DFT results

- Mg2S3SeZn2 (Pm, No. 6), uniaxially strained by -1.6% along [010]: r²SCAN-L cell volume per atom 21.6 Å^3/atom
- AgO2Y (P63/mmc, No. 194), at 12 GPa: DFT (PBEsol) cell volume per atom 14.8 Å^3/atom
- NbCo3Al2 (P4/mmm): HSEsol cell volume per atom 11.7 Å^3/atom
- Sr2AgZn (Amm2): DFT (r2SCAN) cell volume per atom 31.7 Å^3/atom
- BAl3P3Sb (Pmm2): DFT (PBEsol) bulk elastic modulus 85 GPa
- AlGa2In3Sb6 (Pmm2, No. 25): DFT (r2SCAN) lattice parameter a 4.494 angstrom, lattice parameter b 4.495 angstrom, c lattice constant 19.02 angstrom, mass density 5.367 g/cm³, mean NN distance 2.729 angstrom
- ordered GaP0.8As0.2 (R3m, No. 160): hybrid DFT (HSE06) calculated energy band gap 2.03 eV [expt.: GaP0.8As0.2 (alloy, F-43m): band gap 2.06 eV (polycrystal, indirect, photovoltaic and luminescence)]
- BrCl2Rb (R-3m, No. 166): AFQMC cohesive energy (E_coh) 2.419 eV per atom
- Al3As3GaSb (Pmm2, No. 25): DFT (r2SCAN) calculated E_g (direct) 1.261 eV
- CaSnTe2 (P4/mmm, No. 123): OFR2 ΔE_f -1.02 eV per atom
- HW (P63/mmc, No. 194), -3% biaxial strain parallel to (0001): DFT (PBEsol) calculated energy band gap 0.00 eV
- NiAuSn (I4/mmm), +1.5% uniaxial strain along [100], other dimensions held: DFT (r2SCAN) wavenumber of the lowest-lying optical phonon at the Brillouin zone centre (negative if imaginary) 48.25 1/cm